DFT results

The reaction CH3* + H* → CH4(g) (recombinative desorption) at two bonded surface atoms (Al-CH3 and As-H) on otherwise clean GaAs(110) (1.35 nm² cell) was studied in transition-state theory on ωB97M-V//r2SCAN+rVV10 (remark: r2SCAN+rVV10 missed its lab check on barriers; a higher saddle may lie on the way), where its decadic logarithm of the kinetic constant for passing over the barrier, k in s⁻¹, at 400 °C equals 0.4, its decadic logarithm of the kinetic constant for passing over the barrier, k in s⁻¹, at 550 °C equals 2.7 and its decadic logarithm of the kinetic constant for passing over the barrier, k in s⁻¹, at 700 °C equals 4.3.

Within r2SCAN+rVV10 on rev-vdW-DF2 geometries, an ordered monolayer of the phosphonic acid C4H11O3P (R-PO(OH)2 → RPO3H* + H*, R = butyl, H* on a surface anion) on unmodified GaN (10-10) surface (coverage 2.43 molecules nm⁻², 2 per surface cell) (remark: not checked against measurements; protons moved, so the layer isn't quite the equation's product) is found to have a reaction energy per molecule relative to the uncoated surface and gas-phase molecules (negative = favorable) of -5.78 eV.

Within rev-vdW-DF2, the band of the rock of CH3 bonded to Si (mixed with the antisymmetric Si-C stretch of CH3 bonded to Si; the 3rd highest in wavenumber of 3 such; one mode per cell) at the reacting site after the step O-H* + SiMe3(NC4H8) → O-SiMe2(NC4H8)* + CH4 on amorphous SiO2 with 4.1 OH per nm² (1.5 nm² cell) (remark: such values missed their lab check in r2SCAN+rVV10; one small patch, and a learned potential made the glass; the product may have lower forms) is found to have a harm. freq. of 673 cm^-1.

An O atom (bonded to 3 Ga; 3.70 Å from the defect) at an O vacancy holding two H (charge +2; as one H on metal and a hydroxyl; the missing O was bonded to 2 Ga and 1 Zn; nearest metals Ga at 1.9 Å, Ga at 2.2 Å, Zn at 2.6 Å, Ga at 3.0 Å and Ga at 3.6 Å) in In-Ga-Zn oxide (amorphous, 1:4:1 metal atomic ratio) was studied in DFT-r2SCAN (remark: such values missed their lab check; a learned potential made the glass), where its ¹⁷O quadrupolar coupling constant C_Q equals 5.38 MHz and its asymmetry η_Q of the quadrupole coupling tensor equals 0.40.

Within transition-state theory on r2SCAN+rVV10, the reaction Si-O + H2 → Si-H + H-O of one molecule with one Si-O bond in amorphous Zn2SiO4 (at one 1.65 Å bond picked for a low product, with the attacked Si bonded to 4 O, and the leaving O to 1 Si and 2 Zn at angles of 91° and 111° to the bond) (remark: not checked against measurements; a learned potential made the glass; other bonds change too; reducing the cations instead may be far more favourable; no tunnelling or back reaction) is found to have a common logarithm of the preexponential factor A in s⁻¹ (T = 25 °C, zero-point contribution included) of 12.6, a common logarithm of the preexponential factor A in s⁻¹ (T = 400 °C, zero-point contribution included) of 12.3 and a common logarithm of the preexponential factor A in s⁻¹ (T = 900 °C, zero-point contribution included) of 12.1.

the reaction Ir(hfac)(CO)2* + O* → Ir(CF3C(O)CC(CF3)O)(CO)2* + OH* on Ir(111) precovered with 5.0 O per nm² (1.61 nm² cell, hfac: hexafluoroacetylacetonate) was studied in rev-vdW-DF2 (remark: this method missed its lab check on clean surfaces' barriers), where its E_TS − E_IS, with the reactants adsorbed separately as the initial state equals 1.87 eV.

the decomposition of adsorbed MoP(PF3)2 to adsorbed MoP(PF3) and PF3 over the Mo/N-terminated (001) surface of β-Mo2N was studied in RPBE//rev-vdW-DF2 (remark: this method puts whole depositions too far uphill), where its Δ_rE for separately adsorbed species equals 0.29 eV.

The reaction In(OiPr)2* + F* → In vacancy + InF(OiPr)2(g) at a top In atom (originally bonded to 6 F) on InF3(01-12) slab (1.17 nm² surface cell) was studied in ωB97M-V//r2SCAN+rVV10 (remark: not checked against measurements; a state may be metastable), where its energy to desorb the etch product equals 5.27 eV.

the reaction SiCl4* → SiCl3* + Cl* on Si-terminated CoSi2(111) precovered with 16.1 Si per nm² (1.12 nm² cell) was studied in RPBE//rev-vdW-DF2 (remark: the reactant is unbound in this method, so this means little), where its barrier height from the adsorbed reactant to the transition state equals 1.21 eV.

Within ωB97M-V/C-PCM//B3LYP-D4 with no outer waters, the reaction [Zr(OH)4(H2O)2] + C6H9N3O2 ⇌ [Zr(C6H8N3O2)(OH)3] + 3 H2O in aqueous solution (ligand, in any protonation state: L-histidinate) (remark: not checked against measurements, and ωB97M-V/SMD's mean absolute error on binding constants is 9.3 log units) is found to have a decadic logarithm of K_eq at 25 °C of 13.2.

Within PBEsol on HSE06 geometries, the N-N pair (N_O–N_O) in monoclinic zirconium dioxide (P21/c) (charge +3, spin 1/2, on the O site with 3 Zr at a mean 2.09 Å and the O site with 3 Zr at a mean 2.09 Å, about C1 symmetry, nucleus: Zr with 6 O at 2.04 to 2.26 Å and 1 N at 2.49 Å, 2.49 Å from the atom with the most spin) (remark: the isotropic part is numerically unsure by about 3 MHz; the isotropic part lacks core polarization) is found to have an isotropic component of the ⁹¹Zr hyperfine tensor of -12.5 MHz.

GeH(OH)2-GeH3 as a germanium cluster model, Ge-Ge bond oxidized by H2O2(aq) with NH3(aq) (3 extra explicit H2O, preassociated etchant at 1 mol/L, multistep oxidation) was studied in ωB97M-V/SMD//B3LYP-D4 (remark: this method missed its lab check; in ωB97M-V/SMD it lies below a neighboring minimum, so is no barrier from that side), where its free energy of TS1 (Ge–O formation with H transfer) relative to the isolated reactants at 25 °C equals 37.7 kJ mol⁻¹.

Within DFT-r2SCAN, Os migration by the vacancy mechanism in NbAl3 (I4/mmm) (on Al's site, paired with a vacancy of Al) is found to have a q_Bader(Os) at the transition state of -2.52 e, a local magnetic moment on Os in the transition state of 0 μ_B, a relaxation volume at the saddle point of -5.2 Å3, a shortest Os-Al interatomic distance at the saddle point of 2.57 angstrom and a shortest Os-Nb interatomic distance at the saddle point of 2.64 angstrom.

Within DFT-r2SCAN, a Ga atom (bonded to 4 O; 2.53 Å from the defect) at interstitial H (charge +1; as a hydroxyl; nearest metals Ga at 2.5 Å, In at 2.6 Å, In at 2.6 Å, In at 2.8 Å and Zn at 3.2 Å) in In-Ga-Zn oxide (amorphous, 2:3:1 metal atomic ratio) (remark: not checked against measurements; a learned potential made the glass; includes a lasting rearrangement of the glass; without the cell's charged background, about 0.2 eV higher per unit of positive charge; with the core hole its sign may differ) is found to have a Ga 1s BE shift (initial state only) vs. mean Ga BE of the defect-free film of -0.14 eV and a Ga 1s binding energy shift in the initial-state approximation, relative to the same atom without the defect of 0.10 eV.

The Ti-Sc pair (Ti_Al–Sc_Al) in aluminum nitride (charge -1, spin 1, about Cs symmetry, nucleus: Al with 4 N at 1.85 to 1.92 Å, 3.27 Å from the atom with the most spin, mean of 2 alike) was studied in DFT-HSE06, where its ²⁷Al C_Q equals -4.80 MHz, its asymmetry of the EFG tensor equals 0.65, its local spin population from Voronoi analysis equals 0.005 electrons, its atomic s spin population ρ_s (PAW sphere) equals 0.001 electrons, its p-orbital spin population in the atom's PAW sphere equals 0.001 electrons and its N_d↑ − N_d↓ in the atom's PAW sphere equals 0.001 electrons.

Within r2SCAN+rVV10, the etch step (*Si)SiH3 + *Si-H → *Si-*Si + SiH4(g) (SiH4 leaving, with a neighbour's H; once the site has reacted with 2 H2) on (110) surface of silicon with every outermost atom terminated by a single hydrogen atom (1.25 nm² surface cell) (remark: the saddle covers only part of the step) is found to have a ZPE correction to E_a of -0.06 eV.